Simulation summary

Task: estimate the GGA-PBEsol result for a sheet of WTe2.
Answer: electron affinity (EA) 3.5 eV

Task: estimate the r2SCAN+D3(BJ) result for a two-dimensional (2D) nanosheet of GaS (gallium(II) sulfide) in R-3m (3-layer stack).
Answer: electron affinity (EA) 3.8 eV

Task: estimate the GGA-PBE result for the (11-20) surface of PbSnSSe in R3m (8.5 Å film).
Answer: electron affinity (EA) 3.5 eV

Q: What does GGA-PBE give for a (11-20)-oriented PbSnSTe surface in R3m (4.3 Å thick film)?
A: The electron affinity (EA) is 3.3 eV.

Q: What does PBE+D3(BJ) give for a two-dimensional (2D) nanosheet of magnesium zinc chloride (Mg2ZnCl6) in C2/m (2-layer stack)?
A: The electron affinity (EA) is 3.2 eV.

Task: estimate the r²SCAN result for a (111)-oriented vacancy-ordered double perovskite cesium hexaiodoplatinate surface (19.5 Å thick film).
Answer: electron affinity (EA) 4.7 eV

Q: What does BLYP give for a (11-20)-oriented rhombohedral germanium monotelluride surface (6.2 Å thick film)?
A: The electron affinity (EA) is 4.0 eV.
Experimentally, GeTe (R3m) has an electron affinity of 4.2 eV (2e+20 carriers per cm³, from Al-Al2O3-GeTe junction, tunnelling).

Q: What does PBE+D3(BJ) give for a two-dimensional (2D) nanosheet of ordered AlSe0.5S0.5 in P-3m1 (1 ML) (remark: doubtful)?
A: The electron affinity (EA) is 3.9 eV.

Task: estimate the optB88-vdW result for a two-dimensional (2D) nanosheet of PAsO4 in Pnma (1 ML).
Answer: electron affinity (EA) 4.2 eV

Q: What does HSE06@PBE give for a (010)-oriented surface of SiO2 (silicon dioxide) in Cc (8.8 Å thick film)?
A: The electron affinity (EA) is 4.4 eV.
As measured, SiO2 (amorphous) has an electron affinity of 0.9 eV (300 K, approximate).

Q: What does HSE06@PBE give for a two-dimensional (2D) nanosheet of ordered In0.5Ga0.5Se in R3m (1 ML) (remark: doubtful)?
A: The electron affinity (EA) is 4.1 eV.

Q: What does vdW-DF-C09 give for a two-dimensional (2D) nanosheet of ScCl3 (scandium(III) chloride) in R-3 (1 ML)?
A: The electron affinity (EA) is 4.2 eV.